Simulation summary

half-Heusler PtHfGe (F-43m, cubic); PET-OMAD-S (machine-learned potential); bulk modulus 157 GPa
Pb4CdTe5 (I4/m); PET-OMat-S (machine-learned potential); bulk modulus 40 GPa
In3AlO4Cl4 (Fmm2, orthorhombic); HSE06+D3(BJ); bulk modulus 43 GPa
ZnPb2S3 (C2/m, monoclinic); PBEsol; bulk modulus 48 GPa
AuSrH3 (R3m, rhombohedral); LDA (remark: doubtful: it relaxed to a cell whose proportions differ from the given one's by over 8%); bulk modulus 42 GPa
Al4Pt2MoTa (Pmmm, orthorhombic); PBEsol; bulk modulus 181 GPa
Nb3Al5 (Cmmm); PET-OMAD-S (machine-learned potential); bulk modulus 129 GPa
InNi4Ge3 (Im-3m, cubic); PBEsol; bulk modulus 146 GPa
CoRuSc2 (Fm-3m, cubic); r²SCAN; bulk modulus 141 GPa
orthorhombic perovskite GaYO3; MACE-MPA-0+D3(BJ) (machine-learned potential); bulk modulus 188 GPa
Al2Ga2InN5 (Imm2, orthorhombic); PBEsol; bulk modulus 181 GPa
YNbO4 (yttrium niobate) (P21/c, monoclinic); SevenNet-0 (machine-learned potential); bulk modulus 165 GPa
CsMgAuSe2 (P2/c); PBEsol (remark: doubtful: it relaxed to a cell whose proportions differ from the given one's by over 8%); bulk modulus 22 GPa
InAuHf (F-43m, cubic); PET-OMAD-S (machine-learned potential); bulk modulus 125 GPa
MoNbS3Se (P3m1, trigonal); rVV10; bulk modulus 54 GPa
AlAuI4 (I-4, tetragonal); PBEsol; bulk modulus 9 GPa
Al4La3Ge2 (P-62m, hexagonal); SevenNet-l3i5 (machine-learned potential); bulk modulus 61 GPa
B7P3As2Sb2 (R3m); PBEsol; bulk modulus 137 GPa
Hg8Se3Te5 (P3m1, trigonal); PBEsol; bulk modulus 44 GPa
RhPd2Ni3Ca6 (Immm, orthorhombic); PET-OMat-S (machine-learned potential); bulk modulus 55 GPa
V3MgN (Pm-3m, cubic); N12; bulk modulus 189 GPa
RbNaSe (P4/nmm); MACE-MPA-0 (machine-learned potential); bulk modulus 20 GPa
FeNbHf (Imma, orthorhombic); PET-OMat-S (machine-learned potential); bulk modulus 171 GPa
Hg3PbS4 (P-43m); PET-OMAD-S (machine-learned potential); bulk modulus 54 GPa
SiGe8C (R3m); PET-OMAD-S (machine-learned potential); bulk modulus 76 GPa
Ga3BP3Sb (Amm2, orthorhombic); HSE06; bulk modulus 89 GPa
ZnCuNiSc (F-43m, cubic); PET-OMat-S (machine-learned potential); bulk modulus 112 GPa
Al2CuMo5 (P-4m2, tetragonal); EAM (force field); bulk modulus 184 GPa
ScInNa2S4 (P-3m1, trigonal); PBEsol; bulk modulus 53 GPa
InAl2P2Sb (Imm2); r²SCAN; bulk modulus 70 GPa
AlInSrSe4 (P4/nbm, tetragonal); PET-MAD-S 1.6 (machine-learned potential); bulk modulus 32 GPa
Pb3SnO6 (R-3); r²SCAN; bulk modulus 114 GPa